At the HSE06 level, a Cr atom occupying a Si lattice site in β-Si3N4 (space group P6_3/m) (charge 0, spin 1, about Cs symmetry, nucleus: N with 2 Si at 1.73 Å and 1 Cr at 1.83 Å, 1.83 Å from the atom with the most spin) shows a principal ¹⁴N hyperfine value (smallest in size) of -4.76 MHz, a principal ¹⁴N hyperfine value (middle in size) of -5.67 MHz, a principal ¹⁴N hyperfine value (largest in size) of -6.93 MHz and a core-polarization part of the isotropic ¹⁴N hyperfine coupling of 0.08 MHz.